DFT results

Ir(MeCp)(chd) adsorbed on Ir(111) precovered with 5.6 CO per nm², 1.61 nm² cell, chd: 1,3-cyclohexadiene
functional: rev-vdW-DF2
remark: includes a transfer of charge that depends on the cell, and is probably overstated
maximum Ir–C bond distance in the adsorbate: 2.28 Å
length of the longest C-C bond within the adsorbed species: 1.54 Å